pristine W(110), reaction HfCp(OMe)3 → C8H13HfO3* + H* (by C-H scission; HfCp(OMe)3 = (cyclopentadienyl)trimethoxohafnium) at a full inhibitor layer of acetylacetone (enol) (bound by Hacac → C5H7O2* + ½ H2; 2.7 per nm²), 1.48 nm² periodic slab model / rev-vdW-DF2//r2SCAN+rVV10 (remark: not checked against measurements) / energy of the transition state with respect to the separated reactants: 0.96 eV / activation barrier relative to the adsorbed state: 1.51 eV / ΔE‡ shift of the TS level by the inhibitor (inhibited − uninhibited, best site on each): 3.63 eV / energy change of reaction from isolated reactants to adsorbed products: 0.35 eV
the gas-phase reaction Sn(NHMe)4 → SnH(NHMe)3 + HN=CH2 / transition-state theory on ωB97M(2)//PBE0-D3(BJ) (remark: not checked against measurements) / common logarithm of the unimolecular rate coefficient in the high-pressure limit (s⁻¹), 200 °C: -13.2 / common logarithm of the unimolecular rate coefficient in the high-pressure limit (s⁻¹), 300 °C: -8.6 / common logarithm of the unimolecular rate coefficient in the high-pressure limit (s⁻¹), 400 °C: -5.3
gas-phase AsH₃ elimination from B(AsH₃)⁺ leaving bare B⁺ / ωB97M-V//ωB97X-D3(BJ) (remark: not checked against measurements) / reaction energy for dissociation at 0 K: 1.80 eV
(100) face of silicon, 2×1 reconstructed and covered with one hydrogen per dimer atom, after 1.7 hydrogen atoms per square nanometer are swapped for bromine, recoil ejection of Br from the surface, outward normal impulse on an outermost bromine atom bound to 1 surface silicon atom, 1.18 nm² simulation cell at 0 K / r2SCAN molecular dynamics (remark: not checked against measurements) / estimated residual outward kinetic energy of Br after escape, for a recoil energy of 4.947 eV: 0.17 eV / estimated residual outward kinetic energy of Br after escape, for a recoil energy of 5.425 eV: 0.81 eV
Cl at the Σ3 (112)[1-10] symmetric tilt grain boundary in fcc Cu, substituting for Cu, 3.19 solute atoms per nm² / PBEsol + Landauer transport (remark: the same calculation in r2SCAN missed its lab check on pure metals' clean boundaries; may not be converged) / excess specific resistance relative to the clean boundary: 0.586 fΩ m² / specific resistance: 0.690 fΩ m² / mean electron reflection probability: 43.8 % / G/A (Landauer): 0.6344 ×10¹⁵ S/m²
amorphous Si₄₂C₁₀O₆₄ cell representing H-free SiOC with 9 at.% C, reaction Si-C + H2O → Si-OH + H-C of one molecule with one Si-C bond, at one 2.05 Å Si–C bond selected for a low transition-state energy, attacked Si coordinated by 2 O and 2 C, leaving C by 4 Si at 100°, 101° and 113° to that bond / PBE0-D3(BJ) on r2SCAN+rVV10 geometries (remark: the same calculation in r2SCAN+rVV10 missed its lab check on reaction energies; the glass is a bond-switching model) / ΔE_rxn (vs. free molecule + empty glass, negative = favourable): -0.97 eV
Mo(110) with an ordered (2×1) O adlayer in triply coordinated sites at θ = 1/2, reaction TiCl4 → TiCl3* + Cl* (dissociative adsorption), 1.12 nm² simulation cell / RPBE//r2SCAN+rVV10 (remark: not checked against measurements) / product energy referenced to the separated reactants: -0.14 eV / product energy referenced to the separated reactants, at the energetically preferred site found: -0.64 eV
sinoite (Si₂N₂O), vacancy–vacancy defect pair (V_N–V_Si), charge +1, spin 1, about C1 symmetry, nucleus: O with 2 Si at 1.62 to 1.63 Å, 2.62 Å from the atom with the most spin / HSE / ¹⁷O hyperfine coupling (Axx + Ayy + Azz)/3: -3.42 MHz / ¹⁷O axial hyperfine parameter b with A∥ = a + 2b: -3.77 MHz / e²qQ/h for ¹⁷O: -5.26 MHz / electric field gradient asymmetry parameter: 0.17 / net spin within the atom's Voronoi cell: 0.040 electrons / s contribution to the site's PAW-sphere spin magnetisation: 0.001 electrons
ZnSe (F4̄3m, No. 216), glide on (111) with slip vector 1/2[11̄0], on the shuffle plane, electron density ne = 2×10²⁰ /cm³ (free carriers) / LDA on r2SCAN geometries (remark: not checked against measurements) / unstable stacking fault energy γ_usf with relaxation only normal to the slip plane: 840 mJ/m²
Ti(HN(CH3)2)(N(CH3)2)2Cp(NH) adsorbed on N/Ti-terminated TiN(100) / optB88-vdW//rev-vdW-DF2 (remark: the same calculation in rev-vdW-DF2 missed its lab check) / energy of formation from Ti(s), CH₄(g), NH₃(g) and H₂(g): 6.16 eV
NH₂/NH-terminated amorphous Si₃N₄ (4.3 NH₂/nm², 4.3 NH/nm²), MoO2Cl2 adsorbed on a full inhibitor layer of 2,2,6,6-tetramethyl-3,5-heptanedione (enol) (bound by Hthd + NH2* → C11H19O2* + NH3; 1.7 per nm²), less one molecule per cell,, 1.16 nm² periodic slab model / HSE06-D3(BJ)//r2SCAN+rVV10 (remark: not checked against measurements; one patch of a glass that a learned potential made; the reference layer relaxed to a lower form; the slab has a lower form) / E_ads of the molecule (negative = bound): -1.33 eV
Al(acac)I* dissociation to AlI* and acac* on Al/Ir-terminated IrAl(110), acac: acetylacetonate / harmonic transition-state theory on RPBE//rev-vdW-DF2 (remark: DFT didn't follow the whole path) / log10 of the forward rate constant in s⁻¹ at 200 °C: -0.5 / log10 of the forward rate constant in s⁻¹ at 300 °C: 1.9 / log10 of the forward rate constant in s⁻¹ at 400 °C: 3.6 / log10 of the backward rate constant in site⁻¹ s⁻¹ at 300 °C and unit coverages: 7.4
wurtzite ZnO (P63mc), Re on Zn's site, with the pure elements as reservoirs / rev-vdW-DF2 with HSE06 band edges (remark: an unsure finite-size correction; not checked against measurements) / defect formation energy E^f for a mid-gap Fermi level: 1.64 eV / thermodynamically stable charge state at EF = E_VBM + Eg/2: 3 e
OSG network (SiCOH) of composition Si₂₂C₂₂O₃₃H₆₆ with as many CH3 groups as silicon atoms, reaction Si-O + NH3 → Si-NH2 + H-O of one molecule with one Si-O bond, one site selected for a low-lying transition state and product, d(Si–O) = 1.65 Å, ∠Si–O–Si = 128°, attacked Si with 3 O and 1 C neighbors, leaving O with 2 Si / transition-state theory on r2SCAN+rVV10 (remark: not checked against measurements; the glass is a bond-switching model; may be several orders of magnitude too high; no tunnelling or back reaction) / log10 of the reaction rate constant k in s⁻¹ at 25 °C, starting from the molecular precursor state beside the bond: -9.0 / log10(r/s⁻¹) for the per-bond rate r at 25 °C and an equilibrium gas pressure of 1 bar: -12.1
amorphous SiO₂ with an OH coverage of 4.1 nm⁻², etch step (*O)2SiF2 + HF(g) → (*O)SiF3 + *OH (HF breaking the Si-O back bond, with a neighbouring group of the surface as the proton's relay; once the site has reacted with 1 HF), initial first coordination shell of one Si: F at 1.57, 1.57 Å and O at 1.61, 1.61 Å, in-plane cell area 1.45 nm² / r2SCAN+rVV10 (remark: one patch of a glass that a learned potential made; one site of one small amorphous model; the surface is metastable, as it has a lower form) / product-state length of the new Si-F bond: 1.58 angstrom / length of the new O-H bond in the product (shorter of two): 0.96 Å / length of the new O-H bond in the product (longer of two): 0.97 Å
amorphous InGaZnO4 (cooled at 270 K/ps), O atom (bonded to 1 In, 2 Ga and 1 Zn; 3.44 Å from the defect) at interstitial H (charge +1; as a hydroxyl; nearest metals Ga at 2.4 Å, Ga at 2.6 Å, In at 2.7 Å, In at 2.8 Å and Ga at 2.9 Å) / HSE06 on r2SCAN geometries (remark: such values missed their lab check; a learned potential made the glass; the sign means little, as η is near 1) / ¹⁷O quadrupole coupling constant (C_Q): -1.12 MHz
freestanding (101̄0)-oriented α-Al₂O₃ (corundum structure, R3̄c) film 8 cation layers thick, indexed on a 4.8 × 4.8 × 13.0 Å cell, 2×1 cell, bare, doped with 2 Mg for Al and 1 O vacancy per 123 Å² cell, dopants in the second cation layer / LDA on r2SCAN+rVV10 geometries (remark: not checked against measurements; includes a move of the O vacancy to the surface) / solution energy (taking up rock-salt MgO and giving off corundum): 0.360 eV per Mg / change in vacuum-level offset upon doping (face nearer the dopants minus far face): 0.10 eV
electron-induced breakup of a free Si₂H₅Cl molecule into structurally rearranged SiH₂ClSiH₂⁺, a neutral hydrogen atom and 2 outgoing electrons, parent molecule: chlorodisilane / ωB97M-V//ωB97X-D3(BJ) (remark: not checked against measurements) / thermochemical threshold Eth(0 K): 10.89 eV
pristine Ru(0001), methoxo(methyl)bis(methylcyclopentadienyl)hafnium adsorbed on a full inhibitor layer of (dimethylamino)trimethylsilane (bound by SiMe3(NMe2) → SiC5H14N* + ½ H2; 1.9 per nm²), less one molecule per cell,, 1.57 nm² periodic slab model / transition-state theory on r2SCAN+rVV10 (remark: not checked against measurements; with estimated vibrations) / Arrhenius parameter Ea of molecular desorption at 250 °C: 1.55 eV / log10 of the prefactor of molecular desorption in s⁻¹ at 250 °C: 21.4 / base-10 logarithm of the rate constant for desorption of the intact molecule in s⁻¹ at 150 °C: 2.9 / base-10 logarithm of the rate constant for desorption of the intact molecule in s⁻¹ at 250 °C: 6.5 / base-10 logarithm of the rate constant for desorption of the intact molecule in s⁻¹ at 350 °C: 8.8
O-site F in amorphous Ga-Zn mixed oxide ([Ga]:[Zn] = 1:2), oxygen site, original nearest neighbors: Ga 1.92 Å, Zn 1.96 Å, Zn 1.99 Å, Zn 2.09 Å / HISS (remark: a learned potential made the glass; not checked against measurements; one site in one model; includes a lasting rearrangement of the glass) / reaction energy ΔE for V_O (charge 0) + ½F₂ → filled site (charge +1) with EF at the conduction band minimum (negative if favourable): -3.76 eV / reaction energy ΔE for V_O (charge +2) + ½F₂ → filled site (charge +1) with EF at the conduction band minimum (negative if favourable): -5.20 eV
Ir-for-Ta substitution in amorphous TaB₂, site average / r²SCAN (remark: not checked against measurements; a learned potential made the glass; sites were chosen for an easy hop of the host's atom) / Em into a neighbouring V_Ta: 0.83 eV
two-atom system of uncharged P and In in free space, lowest-energy electronic solution found, head-on encounter, energy as ECM / scalar-relativistic Hartree-Fock (remark: not checked against measurements) / r_min(E = 1 eV): 2.054 angstrom / r_min(E = 3 eV): 1.892 angstrom / r_min(E = 10 eV): 1.621 angstrom / r_min(E = 30 eV): 1.334 angstrom / r_min(E = 100 eV): 1.032 angstrom / r_min(E = 300 eV): 0.799 angstrom
junction of two (111)-oriented face-centered cubic iridium crystals separated by 4 atomic planes of (110)-oriented body-centered cubic tantalum, bottom layer first, near-coincidence cell with 6, 5 and 6 surface unit cells, strain no more than 0.9%, twist angles between neighbouring crystals' close-packed directions θ1 = 19°, θ2 = 19°, leads mutually twinned / PBEsol+SOC + Landauer transport (remark: the same calculation in r2SCAN missed its lab check on sharp joins of pure metals; an idealized interface) / specific resistance: 1.54 fΩ m² / mean electron reflection probability: 73.5 % / G/A (Landauer): 0.4777 ×10¹⁵ S/m²
bare Cu2O(111), ordered monolayer of the sulfonic acid C18H38O3S (R-SO3H → RSO3* + H*, R = octadecyl, H* on a surface anion), 3.23 molecules per nm², 1 per cell / r2SCAN+rVV10 on rev-vdW-DF2 geometries (remark: this kind of calculation missed its lab check; such changes were mostly too negative; a non-stoichiometric surface may be more stable; includes a rearrangement of the surface) / change in work function after coating, taken as the vacuum-level step with band bending neglected: -0.89 eV